Computed values

With HSE06, we obtain for an O vacancy near the interface of orthorhombic HfO2(100) on amorphous SiO2 (3.3 Å into the amorphous SiO2 from interface 2, at a site bonded to 2 Si) (remark: one site in one model) a spin-only total magnetic moment of the supercell, charge state +2 of 0.00 μB and a d_min(Si–Si) across the vacancy, q = +2 of 4.74 angstrom.
Calculations on an N vacancy near the interface of Si3N4 on the polar faces of GaN (2.2 Å into the amorphous Si3N4 from interface 2, the N face, (000-1), of GaN against Si3N4, at a site bonded to 3 Si) with HSE06 (remark: one site in one model) yield a spin-only total magnetic moment of the supercell, charge state -1 of 0.00 μB and a d_min(Si–Si) across the vacancy, q = -1 of 2.62 angstrom.